First-principles data

crystal & symmetry & case & method & bulk modulus K [GPa] \\
\hline
L12 In3Y & - & - & PBE & 54 \\
AsNaZn & No. 129 & - & PET-OMat-S (machine-learned potential) & 34 \\
BiLi2Mg & No. 123 & - & PBE & 31 \\
In4PSb3 & No. 115 & cell parameters taken from In4AsSb3 & PET-MAD-S 1.6 (machine-learned potential) & 43 \\